First-principles data

Task: estimate the WC result for PtReHfSe6 [#156].
Answer: D(E) averaged from about 0.2 eV below to about 0.2 eV above EF 0.377 states/eV per atom, spin polarization near EF 58.18 % and maximum spin magnetic moment on a single atom 0.743 Bohr magnetons

Task: estimate the DFT (LDA) result for fcc Pd.
Answer: K0 228 GPa
When Pd (Fm-3m) is measured, the bulk modulus is 193.06 GPa (cubic, 298 K).

Task: estimate the rev-vdW-DF2 result for Cd3Hg3Se2TeS3 [Cm] (remark: doubtful: it includes the strain energy of another functional's geometry).
Answer: formation energy from the elements -0.37 eV/atom

Task: estimate the GAM result for Pd2Ra3BaO6 [#5].
Answer: V/N 19.7 Å3/atom

Q: What does DFT-PBEsol give for Al2InScN4 [#160] (+1% equibiaxial strain in (0001))?
A: The computed Eg is 1.56 eV.

Task: estimate the MACE-MPA-0 (machine-learned potential) result for BiLi4K2Sb [#25] (uniaxial ε_[001] = -2.25%, ε⊥ = 0) (remark: without LO-TO splitting).
Answer: highest phonon wavenumber at q = 0 (without LO–TO splitting) 376 cm⁻¹

Q: What does DFT-PBEsol give for NbAg3S2Se2 [#35] (remark: doubtful)?
A: The electron effective mass m* is 1.22 m_e.

Task: estimate the BEEF-vdW result for Au6NbTa2 [#166].
Answer: V/N 17.8 Å3/atom

Q: What does PBEsol+DMFT give for Ni2Cu4Ti2B [#139]?
A: The highest long-lived on-site d-electron moment in the paramagnetic (PM) phase is 0.488 Bohr magnetons, the largest instantaneous d-shell moment m_inst is 1.704 Bohr magnetons and the m*/m_band is 1.341.

Task: estimate the rVV10 result for Hf3S2Se3Te [#156] (-2.4% biaxial (0001) strain at constant perpendicular cell length).
Answer: D(E) averaged from about 0.2 eV below to about 0.2 eV above EF 0.196 states/eV per atom, E(ε) − E(0) 11.25 meV/atom and mean in-plane stress (negative in compression) -3.155 GPa

Q: What does DFT-HSE06 give for SnC7Si4 [#1] (remark: doubtful)?
A: The computed minimum direct energy gap is 0.831 eV.

Q: What does DFT-PBEsol give for AlY2ScN4 [#10]?
A: The Debye temperature from elastic constants is 680.8 K.

Q: What does DFT-r2SCAN give for CoNi2Ru2 [#71]?
A: The total magnetic moment per atom is 0.59 μB/atom.

Task: estimate the AM05 result for NiPd5 [#123].
Answer: total magnetic moment per atom 0.36 μB/atom

Q: What does DFT-PBEsol give for CuLu2O4 [#64] (constrained to the La2CuO4 lattice)?
A: The lowest ω_opt(Γ) (< 0 if imaginary) is -190.2 cm⁻¹.

Q: What does MS-B86bl give for VPd2Pt [P4/mmm]?
A: The formation energy from the elements is -0.42 eV/atom.

Task: estimate the DFT-r2SCAN result for Nb6C2ON3 [#8] (+2.4% equibiaxial strain in (001)).
Answer: longest C bond length in the first coordination shell 2.240 Å and lattice strain perpendicular to the (001) planes -1.631 %

Task: estimate the DFT-HSE06 result for CuSrBaO2Se [#139].
Answer: computed Eg 0.00 eV

Task: estimate the DFT-PBEsol result for InScB2N4 [I-42m].
Answer: V/N 9.6 Å3/atom

Task: estimate the DFT-HSE06 result for NiPtGe2Si2 [#166].
Answer: D(E) averaged from about 0.2 eV below to about 0.2 eV above EF 0.264 states/eV per atom

Task: estimate the DFT-PBEsol result for RuW [#65] (constrained to the TaRu lattice).
Answer: λ 0.386 and electron mean free path at 300 K 8.608 nm

Q: What does DFT-HSE06 give for AgCu3Ba2O4 [#12] (pressure: 1.5 GPa)?
A: The computed minimum direct energy gap is 2.885 eV.

Q: What does DFT-PBEsol give for TiGeO4 [#119] (-2.4% equibiaxial strain in (110))?
A: The static εr is 17.2.

Task: estimate the HSE06+D3(BJ) result for SnTiS2Se2 [#6] (pressure: 6 GPa).
Answer: V/N 19.3 Å3/atom

Q: What does r2SCANh give for Sn6Si3Ge [#160] (uniaxial strain ε = -0.5% along [11-20])?
A: The E(ε) − E(0) is 0.257 meV/atom and the uniaxial stress (tension positive) is -0.561 GPa.

Q: What does DFT-r2SCAN give for In2PdLa [#225]?
A: The calculated density is 8.396 g/cm³, the ⟨dNN⟩ is 3.125 Å, the lattice parameter along the a axis is 7.216 Å, the mean separation ⟨d⟩ between palladium and its 8 closest neighbors is 3.125 Å and the mean separation ⟨d⟩ between lanthanum and its 8 closest neighbors is 3.125 Å.

Q: What does DFT-HSE06 give for Pt4Si [I4/m] (remark: without LO-TO splitting)?
A: The highest phonon wavenumber at q = 0 (without LO–TO splitting) is 358 cm⁻¹.

Task: estimate the PET-OMat-S (machine-learned potential) result for BaY2Si6 [R-3m].
Answer: C44 43.03 GPa and VRH Poisson's ratio 0.387

Task: estimate the HISS result for Ta4Ti [#166].
Answer: C33 321.0 GPa, C44 51.14 GPa, VRH Poisson's ratio 0.364, polycrystalline longitudinal sound velocity 4.342 km s⁻¹, aggregate shear-wave velocity VS 2.005 km s⁻¹ and Debye temperature from elastic constants 257.1 K

Task: estimate the PET-OMAD-S (machine-learned potential) result for Zn3RuCa2 [#166].
Answer: V/N 18.1 Å3/atom

Task: estimate the DFT-HSE06 result for ZnPd2Ti [#139].
Answer: formation energy from the elements -0.74 eV/atom

Task: estimate the DFT (LDA) result for SnMnNa2Se4 [#82].
Answer: total magnetic moment per atom 0.00 μB/atom